At the r²SCAN level, ZrSnGe [P-1] shows a mean atomic volume of 24.4 Å^3/atom.

According to r²SCAN, ScGaO [R-3m] has a mean atomic volume of 15.7 Å^3/atom.

According to r2SCAN+rVV10, OsSb$_{2}$O$_{7}$ [C2/c] has a mean atomic volume of 11.2 Å^3/atom.

At the HSE level, Ca2CoO4 [P21/c] shows a mean atomic volume of 13.1 Å^3/atom.